First-principles data

According to DFT (r2SCAN), orthorhombic BaPt5Si2 (#71) has a CIE L* of 78, a redness (a*) of 0.00, a b* (CIELAB color) of 4 and a CIE 1976 a,b chroma of 4. According to DFT (r2SCAN), tetragonal Pt5TlAs (#123) has a CIE L* of 84, a redness (a*) of -2, a b* (CIELAB color) of 4 and a CIE 1976 a,b chroma of 5. According to DFT (r2SCAN), monoclinic PdPtIn (#11) has a CIE L* of 79, a redness (a*) of 1, a b* (CIELAB color) of 7 and a CIE 1976 a,b chroma of 7. According to DFT (r2SCAN), tetragonal Nb5Sn2Ge (#140) has a CIE L* of 77, a redness (a*) of 0.00, a b* (CIELAB color) of 3 and a CIE 1976 a,b chroma of 3. According to DFT (r2SCAN), Ta5W4Au (P4/mmm) has a CIE L* of 78, a redness (a*) of 2, a b* (CIELAB color) of 6 and a CIE 1976 a,b chroma of 6. According to DFT (r2SCAN), orthorhombic YNi4As (#65) has a CIE L* of 79, a redness (a*) of 1, a b* (CIELAB color) of 8 and a CIE 1976 a,b chroma of 8. According to DFT (r2SCAN), tetragonal Ca2IrPd3As4 (#115) has a CIE L* of 76, a redness (a*) of 6, a b* (CIELAB color) of 20 and a CIE 1976 a,b chroma of 20. At the DFT (r2SCAN) level, L21 Ni2TiGa shows a CIE L* of 76, a redness (a*) of -2, a b* (CIELAB color) of 5 and a CIE 1976 a,b chroma of 5. According to r²SCAN+rVV10, monoclinic SrY5Se6 (#12) has a CIE L* of 73, a redness (a*) of 14, a b* (CIELAB color) of 64 and a CIE 1976 a,b chroma of 65. According to DFT (r2SCAN), tetragonal ZrNiAg (#129) has a CIE L* of 77, a redness (a*) of -1, a b* (CIELAB color) of -2 and a CIE 1976 a,b chroma of 3. According to DFT (r2SCAN), orthorhombic Sc6RuZn5 (#65) has a CIE L* of 75, a redness (a*) of -1, a b* (CIELAB color) of 1 and a CIE 1976 a,b chroma of 1. At the DFT (r2SCAN) level, rhombohedral Ca6Mg7 (#166) shows a CIE L* of 91, a redness (a*) of 1, a b* (CIELAB color) of 10 and a CIE 1976 a,b chroma of 10. According to DFT (r2SCAN), orthorhombic La5Ni2Al3 (#63) has a CIE L* of 81, a redness (a*) of -4, a b* (CIELAB color) of 3 and a CIE 1976 a,b chroma of 5. According to DFT (r2SCAN), cubic NbMnRuSi (#216) has a CIE L* of 81, a redness (a*) of -1, a b* (CIELAB color) of 1 and a CIE 1976 a,b chroma of 2. At the r²SCAN+rVV10 level, orthorhombic AuTe2I (#51) shows a CIE L* of 75, a redness (a*) of 2, a b* (CIELAB color) of 8 and a CIE 1976 a,b chroma of 9. According to DFT (r2SCAN), tetragonal Pd4Ag3Sn (#139) has a CIE L* of 80, a redness (a*) of 1, a b* (CIELAB color) of 4 and a CIE 1976 a,b chroma of 4.